r²SCAN with semicore states gives a Zn atom (bonded to 4 O at 1.90 to 2.06 Å) in amorphous InZnO_x (In/Zn = 1/2) (quenched, defect-free, sample ID 4) (remark: such values missed their lab check; a learned potential made the glass) a C_Q (e²qQ/h) of ⁶⁷Zn of -19.0 MHz.
LAK on r²SCAN geometries predicts that a Zn atom (bonded to 4 O at 1.90 to 2.07 Å) in amorphous multicomponent oxide with In, Ga and Zn cations in a mole ratio of 1:3:6 (quenched, defect-free, sample ID 8) (remark: such values missed their lab check; a learned potential made the glass) has a C_Q (e²qQ/h) of ⁶⁷Zn of -26.1 MHz.
r²SCAN predicts that a Zn atom (bonded to 4 O; 2.97 Å from the defect) at interstitial H (charge -1; as H on metal; nearest metals Zn at 1.7 Å, In at 1.9 Å, Zn at 2.7 Å, Zn at 2.8 Å and Zn at 3.0 Å) in amorphous InZnO_x (In/Zn = 1/5) (remark: such values missed their lab check; a learned potential made the glass; usually not the lowest form at this charge; includes a lasting rearrangement of the glass) has a C_Q (e²qQ/h) of ⁶⁷Zn of -15.2 MHz and an EFG asymmetry parameter η of 0.56.
HSE06 on r²SCAN geometries predicts that a Zn atom (bonded to 3 O; to 4 O without the defect; 2.98 Å from the defect) at interstitial H (charge -1; as a hydroxyl; nearest metals Zn at 2.4 Å, Zn at 2.4 Å, Zn at 2.5 Å, Ga at 2.6 Å and Zn at 2.8 Å) in amorphous Ga-Zn oxide (Ga:Zn = 1:5) (remark: such values missed their lab check; a learned potential made the glass; metals trap two of the electrons, and in HSE06 such forms are almost never as stable as charge +1) has a C_Q (e²qQ/h) of ⁶⁷Zn of -21.3 MHz.